Calculated properties

* Ag4Al5 (space group P-1, no. 2): HSE12s+SOC calculated Eg 0.0 eV